Compound & Space group & System & Theory & Strain normal to the (0001) plane [%] \\
\hline
InAlSb$_{2}$ (indium aluminum antimonide) & R3m & +1% equibiaxial strain in (0001) & r²SCAN & -0.532 \\
La4RhAg2In & R-3m & +3% biaxial strain in the (0001) plane & r²SCAN & -2.195 \\
Hf$_{2}$InP (hafnium indium phosphide) & P6$_{3}$/mmc & +1.5% equibiaxial strain in (0001) & r²SCAN & -1.449 \\
15R-zinc(II) sulfide & R3m & +1.5% equibiaxial strain in (0001) & r²SCAN & -0.852 \\